RPBE ΔSCF on r²SCAN+rVV10 geometries predicts that a surface Cu atom (bonded to 9 Cu, and to Si of the adsorbate; level with the adsorbate-free surface's top heavy atom; Cu-Cu 2.49 to 2.58 Å, Cu-adsorbate Si 2.83 Å) beside reacted SiHCl3 (split into Cl2HSi (on Cu) and Cl (on Cu)) on pristine Cu(111) (1.14 nm⁻² coverage) (remark: its lab check passed, but had no case like this; other products may be lower) has a Cu 2p3/2 core-level binding energy (CLBE, Fermi-level reference, aligned to one measured peak) of 932.61 eV and a Cu 2p3/2 CLS relative to the substrate component of -0.20 eV.